First-principles data

## amorphous InGaZnO_x (In/Ga/Zn molar ratio 1/1/2), Zn atom (bonded to 4 O; 3.17 Å from the defect) at an O vacancy holding one H (charge -1; as H on metal; the missing O was bonded to 2 In and 2 Zn; nearest metals Zn at 1.6 Å, In at 1.9 Å, Zn at 2.3 Å, In at 2.8 Å and Zn at 3.5 Å)
DFT (r2SCAN) results
remark: such values missed their lab check; a learned potential made the glass; metals trap two of the electrons, and in HSE06 such forms are almost never as stable as charge +1
⁶⁷Zn C_Q: 32.9 MHz
asymmetry parameter of the nuclear quadrupole interaction: 0.59

## amorphous form of InGaZnO4, Zn atom (bonded to 5 O; to 4 O without the defect; 3.68 Å from the defect) at interstitial H (charge -1; as a hydroxyl; nearest metals Zn at 2.4 Å, Ga at 2.5 Å, Ga at 2.7 Å, Zn at 2.9 Å and Zn at 2.9 Å)
LAK on r²SCAN geometries results
remark: such values missed their lab check; a learned potential made the glass; it may ionize in a larger cell; metals trap two of the electrons, and in HSE06 such forms are almost never as stable as charge +1; the sign means little, as η is near 1
⁶⁷Zn C_Q: -22.5 MHz

## amorphous indium-zinc oxide (1:5 In:Zn), Zn atom (bonded to 4 O; 3.94 Å from the defect) at interstitial H (charge -1; as H on metal; nearest metals Zn at 1.6 Å, Zn at 1.7 Å, Zn at 2.7 Å, Zn at 2.8 Å and In at 2.8 Å)
HSE06 on r²SCAN geometries results
remark: such values missed their lab check; a learned potential made the glass; usually not the lowest form at this charge
⁶⁷Zn C_Q: 25.5 MHz

## amorphous InGaZnO_x (In/Ga/Zn molar ratio 1/3/6), Zn atom (bonded to 4 O; 3.72 Å from the defect) at an O vacancy holding one H (charge -1; as H on metal; the missing O was bonded to 2 Ga and 2 Zn; nearest metals Ga at 1.8 Å, Ga at 2.2 Å, Zn at 2.4 Å, Zn at 2.6 Å and Zn at 2.9 Å)
HSE06 on r²SCAN geometries results
remark: such values missed their lab check; a learned potential made the glass; metals trap two of the electrons, and in HSE06 such forms are almost never as stable as charge +1
⁶⁷Zn C_Q: 18.9 MHz